First-principles data

When the aqueous cleavage of the Si-Si bond of SiH(OH)-SiH2 in the ring SiH(OH)(SiH2)3 (a cluster model of amorphous silicon) by HF2⁻ (3 additional explicit water molecules, 1 M etchant, associative mechanism) is calculated with LC-ωPBE-D3(BJ)/SMD//B3LYP-D4 (remark: this method missed its lab check), the G_rel of the product complex (25 °C, reference: infinitely separated reactants) is -134.8 kJ/mol.

When the aluminum silicate wet-etch step in which aqueous HF₂⁻ cleaves the Al–O bond of the model cluster [Al(OH)₃-OSi(OH)₃]⁻ (3 additional explicit water molecules, 1 M etchant, pathway in which the metal first binds the incoming group) is calculated with r²SCAN-D4/SMD//B3LYP-D4 (remark: this method missed its lab check; continuum solvation is poor at so high a charge; includes the metal's uptake of water; the metal may hold too few waters; forms with a further bridge, which can be much lower, were left out), the G_rel of the product complex (25 °C, reference: infinitely separated reactants) is -15.3 kJ/mol.

We ran PBE0-D3(BJ)/SMD//B3LYP-D4 on Si–Si bond scission by OH⁻ in water for the silicon model cluster Si(SiH₃)(OH)₂–SiH₃ (3 additional explicit water molecules, 1 M etchant, associative mechanism) (remark: this method missed its lab check) and found that its G_rel of the product complex (25 °C, reference: infinitely separated reactants) is -104.3 kJ/mol.

When the aqueous cleavage of the Si-C bond of Si(OH)3-C≡CH (a cluster model of a low-k film, as made or after a plasma) by F⁻ (3 additional explicit water molecules, 1 M etchant, associative mechanism) is calculated with LC-ωPBE-D3(BJ)/SMD//B3LYP-D4 (remark: this method missed its lab check), the G_rel of the product complex (25 °C, reference: infinitely separated reactants) is -22.4 kJ/mol.